Calculated properties

Task: estimate the DFT (r2SCAN) result for interstitial H in amorphous Ga-Zn oxide (Ga:Zn = 1:5) (150-atom sample no. 4) (remark: a learned potential made the glass; not checked against measurements).
Answer: mean energy over all O sites relative to the most stable form found, charge +1 0.72 eV and SD of the energy over all O sites, q = +1 0.32 eV

Task: estimate the ωB97M-V//ωB97X-D3(BJ) result for the reaction SnClI⁺(g) → SnI⁺(g) + Cl(g) (remark: not checked against measurements).
Answer: dissociation energy at 0 K 1.67 eV

Task: estimate the hybrid DFT (HSE06) result for a vacancy of Si in Si2N2O (space group Cmc21) (net spin 0 μB at charge 0 and 1 μB at charge -1, in a metastable form at charge -1) (remark: one charge is never the lowest (negative U); such energies were too low in their lab check).
Answer: classical (Franck-Condon) emission energy for radiative electron capture at charge 0 2.23 eV, vertical electron photoionization energy of the defect in charge state -1 4.54 eV, vertical transition energy for radiative hole capture, initial charge state -1 2.06 eV and vertical photoionization energy for hole emission from charge state 0 4.36 eV

Task: estimate the r2SCAN+rVV10 result for SF4 adsorbed on Si(111), with one H on each top Si atom (coverage 0.87 per nm², intact).
Answer: energy cost of deforming the surface to its adsorbed geometry 0.01 eV, adsorbate deformation energy 0.00 eV, interaction energy (E_int) of the distorted fragments, adsorbate and surface -0.21 eV, nonlocal dispersion contribution to the adsorption energy -0.15 eV, zero-point vibrational energy difference upon adsorption 0.01 eV and ω_max of the adsorbate (harmonic) 851 cm^-1